When BaCaTi2O6 (space group No. 38) is calculated with r²SCAN, the powder SHG coefficient is 12.3 pm/V, the maximum SHG coefficient d for parallel pump and harmonic polarizations is 14.7 pm/V and the Miller δ is 0.220 pm/V.
We ran r²SCAN on Ba4Zr3TiO12 (space group No. 107) and found that its powder SHG coefficient is 1.89 pm/V, its maximum SHG coefficient d for parallel pump and harmonic polarizations is 2.39 pm/V and its Miller δ is 0.035 pm/V.
When Y3BiO6 (space group No. 36) is calculated with r²SCAN, the powder SHG coefficient is 13.3 pm/V, the maximum SHG coefficient d for parallel pump and harmonic polarizations is 24.0 pm/V and the Miller δ is 0.250 pm/V.
We ran r²SCAN on Ge2ON2 (space group No. 36) and found that its powder SHG coefficient is 2.71 pm/V, its maximum SHG coefficient d for parallel pump and harmonic polarizations is 5.61 pm/V and its Miller δ is 0.119 pm/V.
When BiGaO3 (space group P4mm) is calculated with r²SCAN, the powder SHG coefficient is 6.09 pm/V, the maximum SHG coefficient d for parallel pump and harmonic polarizations is 7.22 pm/V and the Miller δ is 0.075 pm/V.
When CsIO3 (space group Pmn21) is calculated with r²SCAN, the powder SHG coefficient is 4.53 pm/V, the maximum SHG coefficient d for parallel pump and harmonic polarizations is 7.52 pm/V and the Miller δ is 0.431 pm/V.
We ran r²SCAN on CdBeS2 (space group No. 122) and found that its powder SHG coefficient is 7.62 pm/V, its maximum SHG coefficient d for parallel pump and harmonic polarizations is 10.4 pm/V and its Miller δ is 0.091 pm/V.
When Ba2WMoO8 (space group No. 82) is calculated with r²SCAN, the powder SHG coefficient is 0.07 pm/V, the maximum SHG coefficient d for parallel pump and harmonic polarizations is 0.10 pm/V and the Miller δ is 0.006 pm/V.
When Mg2Sn2AsP3 (space group C2) is calculated with r²SCAN, the powder SHG coefficient is 53.7 pm/V, the maximum SHG coefficient d for parallel pump and harmonic polarizations is 73.9 pm/V and the Miller δ is 0.130 pm/V.
We ran r²SCAN on lithium orthoniobate (space group No. 217) and found that its powder SHG coefficient is 0.55 pm/V, its maximum SHG coefficient d for parallel pump and harmonic polarizations is 0.75 pm/V, its refractive index is 1.922 and its Miller δ is 0.028 pm/V.
When BaP (space group P-62m) is calculated with r²SCAN, the powder SHG coefficient is 0.49 pm/V, the maximum SHG coefficient d for parallel pump and harmonic polarizations is 0.71 pm/V and the Miller δ is 0.002 pm/V.
When MgZnTe2 (space group P-4m2) is calculated with r²SCAN, the powder SHG coefficient is 21.0 pm/V, the maximum SHG coefficient d for parallel pump and harmonic polarizations is 28.7 pm/V and the Miller δ is 0.145 pm/V.
We ran r²SCAN on W2MoS6 (space group No. 187) and found that its powder SHG coefficient is 8.82 pm/V, its maximum SHG coefficient d for parallel pump and harmonic polarizations is 12.8 pm/V and its Miller δ is 0.010 pm/V.
We ran r²SCAN on Zn2Mo3O8 (space group No. 186) and found that its powder SHG coefficient is 10.8 pm/V, its maximum SHG coefficient d for parallel pump and harmonic polarizations is 12.6 pm/V and its Miller δ is 0.076 pm/V.
We ran r²SCAN on La2WO6 (space group No. 19) and found that its powder SHG coefficient is 0.07 pm/V, its maximum SHG coefficient d for parallel pump and harmonic polarizations is 0.09 pm/V and its Miller δ is 0.002 pm/V.
We ran r²SCAN on PZT 75/25 (space group No. 107) and found that its powder SHG coefficient is 8.45 pm/V, its maximum SHG coefficient d for parallel pump and harmonic polarizations is 9.98 pm/V and its Miller δ is 0.083 pm/V.